Calculated properties

crystal; space group; theory; electrons per atom (filled shells, Nb 4d); band centre from the Fermi level (filled shells, Nb 4d) [eV]; electrons per atom (filled shells, Cr 3d); band centre from the Fermi level (filled shells, Cr 3d) [eV]; electrons per atom (filled shells, Si 3p); band centre from the Fermi level (filled shells, Si 3p) [eV]
Cr4Nb2Si3C3; C2/c; r2SCAN; 4.2; -3.70; 5.2; -2.88; 2.8; -4.89